Calculated properties

underdense amorphous InGaZnO4 of density 5.24 g/cm³, Ga atom (bonded to 4 O; 3.75 Å from the defect) at interstitial H (charge -1; as H on metal; nearest metals In at 1.9 Å, In at 2.1 Å, Ga at 3.1 Å, Ga at 3.1 Å and Zn at 3.4 Å) by r2SCAN (remark: not checked against measurements; a learned potential made the glass; usually not the lowest form at this charge; without the cell's charged background, about 0.2 eV higher per unit of positive charge; with the core hole its sign may differ) -> Ga 1s BE shift (initial state only) vs. mean Ga BE of the defect-free film 0.23 eV, Ga 1s BE shift (initial state only, same atom, defective minus pristine) 0.06 eV